DFT results

Compound, Case, Method, Remark, Doping-induced valence band edge shift (aligned at the host cores) [eV], Bloch spectral weight of the VB edge [%], Proportion of the VBM wavefunction residing on Ru [%], E_C(doped) − E_C(undoped) with the host cores aligned [eV], Unfolded weight at the conduction band edge E_c [%], Percentage contribution of ruthenium to the conduction band minimum (CBM) [%]
"MoSe₂ (2H polytype, P63/mmc) containing 6.7×10²⁰ Ru atoms per cm³ on 4.17% of its Mo lattice sites", "bulk layered crystal, periodic array of neutral dopants, at the undoped r2SCAN+rVV10 lattice, site symmetry mm2, no spin-orbit coupling", TASK on r2SCAN+rVV10 geometries, "not checked against measurements; another form is close in energy, and other methods may prefer it", -0.076, 87, 5.3, -0.020, 70, 1.9